Calculated properties

Formula, Space group, System, Functional, Remark, Result
2H-tungsten diselenide, P63/mmc, "nearest-neighbor V_{Se}–H_{i} pair, 2H phase, at the experimental lattice parameters, q = +1", DFT-r2SCAN, "such values missed their lab check, which had only other elements", initial-state W 4f binding-energy shift from the perfect crystal (mean over 3 atoms 2.2 Å from the defect's centre) 0.63 eV; initial-state Se 3d binding-energy shift from the perfect crystal (one atom 3.1 Å from the defect's centre) 0.38 eV; initial-state Se 3d binding-energy shift from the perfect crystal (mean over 6 atoms 3.2 Å from the defect's centre) 0.39 eV; initial-state W 4f binding-energy shift from the perfect crystal (mean over 2 atoms 4.0 Å from the defect's centre) 0.41 eV; initial-state Se 3d binding-energy shift from the perfect crystal (mean over 3 atoms 4.0 Å from the defect's centre) 0.14 eV; initial-state Se 3d binding-energy shift from the perfect crystal (mean over 5 atoms 4.4 Å from the defect's centre) 0.50 eV
tungstenite (tungsten disulfide), P63/mmc, "C_{S}, 2H phase, at the experimental lattice parameters, q = 0", DFT-r2SCAN, "such values missed their lab check, which had only other elements", initial-state W 4f binding-energy shift from the perfect crystal (mean over 3 atoms 2.0 Å from the defect's centre) -0.22 eV; initial-state S 2p binding-energy shift from the perfect crystal (one atom 2.6 Å from the defect's centre) -0.04 eV; initial-state S 2p binding-energy shift from the perfect crystal (mean over 6 atoms 3.2 Å from the defect's centre) -0.04 eV; initial-state W 4f binding-energy shift from the perfect crystal (mean over 3 atoms 3.8 Å from the defect's centre) -0.05 eV; initial-state S 2p binding-energy shift from the perfect crystal (mean over 5 atoms 4.0 Å from the defect's centre) -0.08 eV